## Ca1 Se1 Sr1 Te1 (space group R3m), temperature: 600 K
r2SCAN+rVV10 results
κ_L ∥ a (within one 100 nm grain): 2.1 W/mK
lattice thermal conductivity along the b axis within a single 100 nm grain: 2.1 W/mK
c-axis lattice thermal conductivity of a single 100 nm grain: 2.2 W/mK

## Ba1 S3 Sn1 (space group Pnma)
r2SCAN+rVV10 results
ΔE_f: -1.37 eV per atom

## ZnMnGa4Se8 (space group C2)
r2SCAN+rVV10 results
vibrational Helmholtz free energy at 50 K: 29 meV per atom
vibrational Helmholtz free energy at 100 K: 24 meV per atom
vibrational Helmholtz free energy at 200 K: 3 meV per atom
vibrational Helmholtz free energy at 298 K: -29 meV per atom
vibrational Helmholtz free energy at 600 K: -169 meV per atom
vibrational Helmholtz free energy at 1000 K: -416 meV per atom

## calcium borohydride diammoniate (space group Pbcn)
r2SCAN+rVV10 results
square root of the per-axis mean-square displacement (MSD) of Ca at 0 K: 0.058 angstrom
square root of the per-axis mean-square displacement (MSD) of B at 0 K: 0.082 angstrom
square root of the per-axis mean-square displacement (MSD) of N at 0 K: 0.083 angstrom
square root of the per-axis mean-square displacement (MSD) of H at 0 K: 0.172 angstrom

## F1 H3 K1 O4 P1 (space group P21/c), hole-type charge carriers
r2SCAN+SOC results
remark: The holes are so heavy that they may hop rather than move in bands, which the calculation assumes
Seebeck coefficient S at T = 600 K and doping concentration 1e+18 cm⁻³: 862 μV K⁻¹
Seebeck coefficient S at T = 600 K and doping concentration 1e+19 cm⁻³: 663 μV K⁻¹
Seebeck coefficient S at T = 600 K and doping concentration 1e+20 cm⁻³: 465 μV K⁻¹
Seebeck coefficient S at T = 600 K and doping concentration 1e+21 cm⁻³: 264 μV K⁻¹

## Li2VO(SO4)2 (space group I4cm)
r2SCAN+U results
square root of the per-axis mean-square displacement (MSD) of Li at 0 K: 0.086 angstrom
square root of the per-axis mean-square displacement (MSD) of V at 0 K: 0.045 angstrom
square root of the per-axis mean-square displacement (MSD) of S at 0 K: 0.044 angstrom
square root of the per-axis mean-square displacement (MSD) of O at 0 K: 0.067 angstrom

## Rb3K3SrI8 (space group R-3m)
r2SCAN+rVV10 results
remark: without LO-TO splitting
highest-frequency Γ mode without LO–TO splitting: 132 cm⁻¹

## Ba1 Lu2 O4 (space group Fd-3m), electrons in the conduction band
HSE06+SOC results
Seebeck coefficient S at T = 900 K and doping concentration 1e+18 cm⁻³: -523 μV K⁻¹
Seebeck coefficient S at T = 900 K and doping concentration 1e+19 cm⁻³: -327 μV K⁻¹
Seebeck coefficient S at T = 900 K and doping concentration 1e+20 cm⁻³: -148 μV K⁻¹